DFT results

At the transition-state theory with Eckart tunneling on ωB97M-V//ωB97X-D3(BJ) level, the exchange reaction MoH(O)2Br(g) + AlH3(g) → MoH2(O)2(g) + AlH2Br(g) (remark: not checked against measurements; in ωB97M-V at 300 °C it's limited by collisions, so only an upper bound; overstated, as the saddle lies below the reactants; the pair may be trapped as a complex) shows a log10 k_HPL at 100 °C (k in cm³/molecule/s) of -9.4, a log10 k_HPL at 200 °C (k in cm³/molecule/s) of -9.3, a log10 k_HPL at 300 °C (k in cm³/molecule/s) of -9.3 and a log10 k_HPL at 400 °C (k in cm³/molecule/s) of -9.3. At the transition-state theory with Eckart tunneling on PW6B95-D3(BJ)//ωB97X-D3(BJ) level, the exchange reaction Ta(C2H5)(CH3)3Cl(g) + Zn(C2H5)2(g) → Ta(C2H5)2(CH3)3(g) + Zn(C2H5)Cl(g) (remark: not checked against measurements) shows a log10 k_HPL at 100 °C (k in cm³/molecule/s) of -20.2, a log10 k_HPL at 200 °C (k in cm³/molecule/s) of -19.9, a log10 k_HPL at 300 °C (k in cm³/molecule/s) of -19.6 and a log10 k_HPL at 400 °C (k in cm³/molecule/s) of -19.3. At the transition-state theory with Eckart tunneling on PBE0-D3(BJ)//ωB97X-D3(BJ) level, the gas-phase protolysis Pt(MeCp)(CH3)3 + PH3 → Pt(CH3)3(PH2) + MeCpH (MeCpH: 1-methylcyclopentadiene) (remark: the same calculation in ωB97M-V missed its lab check on rates) shows a log10 k_HPL at 100 °C (k in cm³/molecule/s) of -23.3, a log10 k_HPL at 200 °C (k in cm³/molecule/s) of -21.2, a log10 k_HPL at 300 °C (k in cm³/molecule/s) of -19.9 and a log10 k_HPL at 400 °C (k in cm³/molecule/s) of -18.9. According to transition-state theory with Eckart tunneling on PBE0-D3(BJ)//ωB97X-D3(BJ), the gas-phase protolysis MoBr4 + HCl → MoBr3Cl + HBr (remark: the same calculation in ωB97M-V missed its lab check on rates; part of the path wasn't followed, so the barrier may be higher) has a log10 k_HPL at 100 °C (k in cm³/molecule/s) of -20.7, a log10 k_HPL at 200 °C (k in cm³/molecule/s) of -18.9, a log10 k_HPL at 300 °C (k in cm³/molecule/s) of -17.6 and a log10 k_HPL at 400 °C (k in cm³/molecule/s) of -16.7. According to transition-state theory with Eckart tunneling on ωB97M-V//ωB97X-D3(BJ), the gas-phase oxidative addition Pt(CH3)2(cod) + PH3 → PtH(CH3)2(PH2)(cod) (cod: 1,5-cyclooctadiene) (remark: this method missed its lab check on rates; may be far slower at low pressure) has a log10 k_HPL at 100 °C (k in cm³/molecule/s) of -27.6, a log10 k_HPL at 200 °C (k in cm³/molecule/s) of -24.8, a log10 k_HPL at 300 °C (k in cm³/molecule/s) of -23.0 and a log10 k_HPL at 400 °C (k in cm³/molecule/s) of -21.6. At the transition-state theory with Eckart tunneling on PW6B95-D3(BJ)//ωB97X-D3(BJ) level, the gas-phase reaction SiH2I2 + CH3CH(CH3)OH → SiHI2OCH(CH3)2 + H2 (remark: the same calculation in ωB97M-V missed its lab check on rates) shows a log10 k_HPL at 100 °C (k in cm³/molecule/s) of -29.7, a log10 k_HPL at 200 °C (k in cm³/molecule/s) of -26.9, a log10 k_HPL at 300 °C (k in cm³/molecule/s) of -25.0 and a log10 k_HPL at 400 °C (k in cm³/molecule/s) of -23.6. At the transition-state theory with Eckart tunneling on PW6B95-D3(BJ)//ωB97X-D3(BJ) level, the exchange reaction SiF4(g) + BCl3(g) → SiClF3(g) + BCl2F(g) (remark: not checked against measurements) shows a log10 k_HPL at 100 °C (k in cm³/molecule/s) of -29.9, a log10 k_HPL at 200 °C (k in cm³/molecule/s) of -26.6, a log10 k_HPL at 300 °C (k in cm³/molecule/s) of -24.3 and a log10 k_HPL at 400 °C (k in cm³/molecule/s) of -22.7. According to transition-state theory with Eckart tunneling on PBE0-D3(BJ)//ωB97X-D3(BJ), the gas-phase protolysis Pt(MeCp)(CH3)3 + (CH3)2NNH2 → Pt(CH3N(CH3)NH)(MeCp)(CH3)2 + CH4 (remark: the same calculation in ωB97M-V missed its lab check on rates) has a log10 k_HPL at 100 °C (k in cm³/molecule/s) of -41.2, a log10 k_HPL at 200 °C (k in cm³/molecule/s) of -36.2, a log10 k_HPL at 300 °C (k in cm³/molecule/s) of -32.7 and a log10 k_HPL at 400 °C (k in cm³/molecule/s) of -30.2.